Compound  System  Method  Remark  Result
polar orthorhombic (Pca21) HfO2 with Gd on 6.25% of the cation sites, Si on 3.12% of the cation sites and compensating vacancies on 1.56% of the O sites  stress-free, one quasi-random Hf29Gd2SiO63 cell, uniform polarization reversal through the tetragonal structure  PBEsol  the same calculation in r2SCAN+rVV10 missed its lab check; real films switch at far lower fields  homogeneous-switching coercive field from the path's steepest slope, forward 10.2 MV/cm; E_c (intrinsic, max. path slope, backward) 8.2 MV/cm
amorphous Al2O3 surface with an OH density of 7.2 nm⁻²  SiCl4 adsorbed, in-plane cell area 1.11 nm²  rev-vdW-DF2//r2SCAN+rVV10  not checked against measurements; includes a surface proton's move; one patch of a glass that a learned potential made; the slab has a lower form  E_ads of the molecule (negative = bound) -0.69 eV
the reaction CH2CH* → C2H2* + H* on Al/Sc-terminated Al3Sc(111)  -  optB88-vdW//rev-vdW-DF2  the same calculation in rev-vdW-DF2 missed its lab check  activation energy (E_a) relative to the adsorbed reactant state 0.46 eV
polar orthorhombic (Pca21) ZrO2 with Gd on 6.25% of the cation sites and compensating vacancies on 1.56% of the O sites  (111) film, -1% biaxial strain, one Zr30Gd2O63 SQS, lowest-barrier unconstrained switching path found, 32 f.u.  HSE06 on r2SCAN+rVV10 geometries  4f levels left out  calculated bandgap (at the transition state) 5.40 eV
bare Ru(0001)  C atom (in C13H17HfO; bonded to 3 H and O) of reacted Hf(MeCp)2Me(OMe) (split into C13H17HfO (on Ru) and CH3 (on Ru)), coverage 0.63 per nm²  RPBE ΔSCF on r2SCAN+rVV10 geometries  not checked against measurements; other products may be lower  core-level C 1s binding-energy shift (relative to C bonded to 3 H and O in gaseous Hf(MeCp)2Me(OMe), after adding the adsorbate-free surface's work function) -0.63 eV
C at the Σ7 (321)[-111] symmetric tilt grain boundary in fcc Rh  1.23 solute atoms per nm²  RPBE  the same calculation in r2SCAN missed its lab check  segregation energy at the most favorable segregation site, referenced to the lowest-energy bulk Rh site (negative means segregation is favorable) -0.36 eV
dehydrated a-SiO2 (strained, exposed Si sites, 1.4 free OH nm⁻²)  C atom (in C4H8O; bonded to 2 H and 2 C; one of 2 alike) of reacted butanal (inserted into a surface Si-O bond), surface coverage 0.69 nm⁻²  PBEsol ΔSCF on r2SCAN+rVV10 geometries  not checked against measurements; one small patch, and a learned potential made the glass; the surface is metastable, as it has a lower form; other products may be lower  core-level C 1s binding-energy shift (relative to C bonded to 2 H and 2 C in gaseous butanal, 1.52 and 1.52 Å from its heavy neighbours) -0.62 eV
O vacancy with added S near the amorphous Al2O3/amorphous InGaZnO4 interface  at a depth of 0.2 Å in amorphous InGaZnO4 from interface 1  r2SCAN  one site in one model; not checked against measurements  energy released on binding a free S atom, with the defect in charge state +1 both before and after 2.92 eV; energy released on binding a free S atom, with the defect in charge state 0 both before and after 3.32 eV
amorphous In-Ga-O with In:Ga = 2:1  Ga atom (neighbours O at 1.84, 1.85 and 1.87 Å; nearest metal Ga at 3.07 Å; 1.89 Å from the defect) with the most spin in its sphere at an O vacancy (charge +1; the missing O was bonded to 2 In and 2 Ga; nearest metals Ga at 1.8 Å, Ga at 1.9 Å, In at 2.6 Å, In at 2.9 Å and Ga at 3.4 Å)  r2SCAN  a learned potential made the glass; this form is never the stable one in HSE06  N_s↑ − N_s↓ in the atom's PAW sphere 0.084 electrons; on-site p spin magnetisation within the PAW radius 0.099 electrons; d contribution to the atomic spin moment inside the PAW sphere 0.010 electrons
gas-phase reaction Hf(OiPr)4 + H2S → Hf(OiPr)3(SH) + iPrOH  -  ωB97M(2)//PBE0-D3(BJ)  not checked against measurements; the saddle lies below the separated products; the barrier from the reactants' complex may be much higher  one-step activation enthalpy at 298 K relative to the separated reactants 7.8 kJ mol⁻¹
amorphous InGaZnO4  O atom (bonded to 1 Ga and 2 Zn at 1.84 to 1.97 Å), defect-free, quenched sample 3  r2SCAN with semicore states  such values missed their lab check; a learned potential made the glass  nuclear quadrupole coupling constant C_Q of ¹⁷O 5.16 MHz
monoclinic HfO2  point defect S_O, O site type: 3 × Hf at mean 2.08 Å, spin polarization 0 μB at q = +6 and 1 μB at q = +5, metastable minimum used for q = +5  r2SCAN  it has rearranged away from the named sites; the same atoms are lower as another defect; one charge is never the lowest (negative U); an unsure charge correction; the carrier changes its orbital on the way; such barriers missed their lab check, and real ones can be far lower  Marcus barrier for electron capture in charge state +6 0.05 eV
glassy Ga2O3  Ga atom (bonded to 4 O; 2.59 Å from the defect) at interstitial H (charge -1; as a hydroxyl; nearest metals Ga at 2.4 Å, Ga at 2.5 Å, Ga at 2.5 Å, Ga at 2.6 Å and Ga at 2.7 Å)  LAK on r2SCAN geometries  such values missed their lab check; a learned potential made the glass; metals trap two of the electrons, and in HSE06 such forms are almost never as stable as charge +1; includes a lasting rearrangement of the glass  C_Q(⁷¹Ga) 19.9 MHz
the gas-phase reaction Si(CH3)3(OCH3) + cyclo[OSiH2OSiH2OSiH2] → Si(CH3)3(OSiH2OSiH2OSiH2OCH3)  second reactant: a molecular model of a siloxane ring of three Si; surface modeled: silica  ωB97X-D3(BJ)  -  d(Si-O) for the reacting bond of reactant 1 1.66 Å; Mayer bond index for the Si-O bond that reacts in the first reactant 1.12; Hirshfeld charge q_Si in reactant 1 0.43 e; bond distance d(Si–O) (reactant 2, reacting bond) 1.64 Å; BO_Mayer(Si–O) of the reacting bond in reactant 2 1.11; Hirshfeld charge q(Si) at the reaction centre of the second reactant 0.51 e
a shorted capacitor of wurtzite AlN (0001) between N-ended MoN(0001) electrodes  8 cation planes thick, NiAs-type MoN strained to fit the film, abrupt single-domain model  HSE06 band edges on the r2SCAN+rVV10 line-up  this method missed its lab check; an electrode reconstructed  n-type SBH (polarization away from the interface) 3.27 eV; E_C − E_F at the interface that the polarisation points towards 4.03 eV; hole barrier Φ_h at the interface with negative bound polarization charge 2.42 eV; p-type Schottky barrier with polarisation pointing towards the interface 1.66 eV
HCl adsorbed on fluorinated hexagonal La2O3(0001), with 15.0 F per nm²  coverage 0.83 per nm², reacted: split into Cl (on La) and H (on F), 1 Cl-H bond opened  RPBE-D3//r2SCAN+rVV10  not checked against measurements; one of several forms of this termination; the surface is metastable, as it has a lower form; other products may be lower  adsorption energy of the reacted state relative to the gas-phase molecule (negative if exothermic) -0.35 eV
P substituting for Si at the coincidence interface of Si-terminated CoSi2(111) with two sheets of graphene  interfacial area of 1.10 nm² per solute, 3:7 surface-cell matching, rotated 10.9°, strains of 0.1% and 0.1% applied to the graphene  r2SCAN+rVV10  the same calculation in r2SCAN missed its lab check; an idealized interface, with no sites tried inside the graphene  Rice-Wang embrittlement energy per solute atom, signed negative for embrittlers and positive for cohesion enhancers, solute ending up on the CoSi2 fracture surface 0.02 eV; change in ideal work of separation per unit area on solute segregation, solute remaining on the CoSi2 surface 0.00 J/m2
Si4O5N2/Si(001) stack  Si atom (bonded to 1 O at 1.65 Å and 3 Si at 2.34 to 2.51 Å; 1.1 Å into the Si from the interface) in a stack  HSE06 ΔSCF  atoms' shifts narrowly missed their lab check; one small model of the interface; the frozen core made Si's shifts 12% too large in test molecules  Si 2p chemical shift from the average binding energy in the bulk-like region of the elemental Si 1.04 eV
H-terminated Si(111) (one H per surface Si atom)  etch step (*Si)3SiCl + H2O(g) → (*Si)2SiCl(OH) + *SiH (H2O breaking the Si-Si back bond), A_cell = 1.15 nm²  HSE06-D3(BJ)//r2SCAN+rVV10  its k-points omit Γ, so the gap may be too wide  calculated E_gap (thin slab, incl. surface states, before reaction) 1.85 eV; highest occupied level of the slab relative to the vacuum level before reaction -5.50 eV; slab LUMO energy vs. vacuum before the reaction step -3.65 eV; calculated electronic band gap of the thin slab in the transition structure, with surface states included 1.77 eV; calculated post-reaction thin-slab bandgap (products adsorbed, surface states included) 1.91 eV
fourth transition state in the aqueous cleavage of the Si-O bond of Si(OPO(OH)2)(OSiH3)2-OSiH3 (a cluster model of SiO2) by water  3 further explicit waters, in pure water, associative path; at this point: Si-O breaks  B3LYP-D4/C-PCM  -  Si–O_LG distance (LG: leaving group) 2.268 Å; imaginary frequency magnitude 83 cm⁻¹
MgO  V_O–V_O complex, charge +1, spin 1/2, about D2h symmetry, nucleus: O with 6 Mg at 2.09 to 2.12 Å, 3.7 Å from the atom with the most spin, mean of 4 alike  DD-PBE0 on HSE06 geometries  -  isotropic hyperfine interaction with the oxygen-17 nucleus 8.99 MHz; uniaxial hyperfine constant b of the oxygen-17 nucleus (A∥ = a + 2b) -1.90 MHz; eQV_zz/h at the ¹⁷O nucleus 0.14 MHz; ∫(ρ↑ − ρ↓) dV over the atom's Voronoi cell 0.002 electrons
Ge  point defect C_Ge, Δμ_i = 0 for all elements, relative to the elemental phases  rev-vdW-DF2 with HSE06 band edges  an unsure finite-size correction; not checked against measurements  defect formation energy with E_F halfway between the VBM and CBM 2.01 eV; defect charge state q (E_F at midgap) 0.00 e
amorphous In-Zn-O with In:Zn = 1:3  Zn atom (bonded to 4 O at 1.92 to 2.03 Å), pristine, quenched model 1  r2SCAN  such values missed their lab check; a learned potential made the glass  ⁶⁷Zn C_Q -15.0 MHz; quadrupolar asymmetry parameter η_Q 0.55
shorted ferroelectric capacitor with P4mm PbTiO3(001) meeting the terminal Ir plane of IrAl(001) at both interfaces  16 cation planes thick, ending in TiO2 below and PbO above, CsCl-type IrAl strained to fit the film, abrupt single-domain model  PBEsol on r2SCAN+rVV10 geometries  not checked against measurements; the electrode is strained by up to 8.3%; carriers spilled into the film in r2SCAN+rVV10, so barriers and fields reflect a pinned band edge, not the interface  Δ[(φ_n,top + φ_n,bottom)/2] between polarization states (up − down) 0.45 eV
Ca-Ta co-doped wurtzite GaN with 25% Ca and 12.5% Ta on the cation sites  σ = 0, Ga30Ca12Ta6N48 SQS (one configuration), lowest path found for P reversal of 48 f.u., no constraint on the path  r2SCAN+rVV10  not checked against measurements  energy barrier for polarization reversal 54.9 meV per formula unit
the gas-phase dissociative ionization e⁻ + GeCl2(CO) → GeCl(CO) + Cl⁺ + 2 e⁻  -  ωB97M-V//ωB97X-D3(BJ)  not checked against measurements  thermodynamic threshold (T = 0 K) 16.84 eV
B at the coincidence interface of Ru(0001) with Al-terminated α-Al2O3(0001)  solute substitution for Ru at a distance of 1.5 Å from the interface plane, one solute per 0.76 nm², 3:1 surface-cell coincidence, 30° rotation, strain on Al2O3 -1.6% and -1.6%  r2SCAN  not checked against measurements; an idealized interface, with no sites tried inside the Al2O3; the cell's two interfaces act on each other across the thin layer; a lower structure may exist  E_seg relative to an interstitial site in bulk Ru (negative if bound) -0.37 eV
CH3NH2(a) → CH3(a) + NH2(a), CoSi(100), Co/Si termination  -  rev-vdW-DF2  not checked against measurements  reaction energy relative to isolated adsorbed species, without coadsorbate interactions -0.37 eV
on Ir(111), the step BHOC(CH3)(CHC(CH3)(O))(a) → acac(a) + BH(a)  acac: acetylacetonate  rev-vdW-DF2  not checked against measurements  reaction energy relative to isolated adsorbed species, without coadsorbate interactions 0.06 eV
gas-phase dissociative ionization e⁻ + GeF4(NMe3) → GeF4 + NMe3⁺ + 2 e⁻  -  PBE0-D3(BJ)//ωB97X-D3(BJ)  not checked against measurements  thermodynamic threshold (T = 0 K) 8.49 eV
Mo4 cluster adsorbed on clean GaN(10-10)  lowest in energy among the heaped or upright isomers  r2SCAN+rVV10  -  d_min(Mo-Mo) in the cluster 2.06 Å; min. distance to a surface nitrogen atom 2.24 Å; net Bader charge of the cluster 1.15 e; net spin magnetisation of the cluster by Hirshfeld partitioning 0.2 μB; metal–support adhesion energy of the whole cluster, with the free cluster held in its adsorbed shape (positive if bound) 7.61 eV
Si2N2O with an amorphous structure  one N2 molecule  r2SCAN+rVV10  not checked against measurements; a learned potential made the glass; for the intact gas, which may also react with the glass  binding energy at the deepest site in the host (free gas as zero, negative if bound, median across 5 cells) 0.24 eV; energy of solution from the free gas into the most stable site, zero-point energy included (negative if bound, median of 5 simulation cells) 0.29 eV